DFT results

Cu4SiGeS6 in P1, triclinic | HSE | mixing energy relative to Cu2SiS3 and Cu2GeS3 in the Cc structure: 0.492 meV/atom